DFT results

Formula & Theory & Remark & Rate per path of hopping on the terrace (25 °C) [s⁻¹] & Rate per path of hopping on the terrace (100 °C) [s⁻¹] & Rate per path of hopping on the terrace (250 °C) [s⁻¹] & Rate per path of hopping on the terrace (400 °C) [s⁻¹] \\
\hline
a single Sb adatom at a B step (with a triangular microfacet) of Al(111) & transition-state theory on r2SCAN+rVV10 & this method missed its lab check on barriers & 9.7e+08 & 4.5e+09 & 2.6e+10 & 6.9e+10 \\